First-principles data

Crystal & Case & Method & Remark & Result \\
\hline
m-HfO$_2$(001) between two Ti$_3$AlC(001) contacts & Ti atom (bonded to 1 C at 2.13 Å, 4 Al at 2.68 to 3.00 Å and 1 Hf at 3.19 Å; 2.9 Å from the defect's centre; in the electrode's outer plane) at F on O's site (2.7 Å into the monoclinic HfO2(001) from the electrode's outer plane) in a stack & PBEsol ΔSCF on r²SCAN geometries & atoms' shifts narrowly missed their lab check; one small model of the interface; atoms move off their sites; the stack's own moments are left out & E$_B$(Ti 2p, with defect) − E$_B$(Ti 2p, same atom without defect) -0.27 eV; Ti 2p initial-state shift referenced to the same atom without the defect -0.23 eV; final-state relaxation contribution to the Ti 2p BE shift vs. the same atom with no defect -0.04 eV \\
monoclinic zirconium oxide & pair made of a La atom occupying a Zr lattice site and a Ti atom occupying a Zr lattice site, charge -1, atom: Ti with 6 O at 1.81 to 2.16 Å, part of the defect & PBEsol ΔSCF on r²SCAN geometries & such values missed their lab check, which had only other elements & Ti 2p XPS chemical shift vs. Ti on the Zr site (q = 0) -0.29 eV \\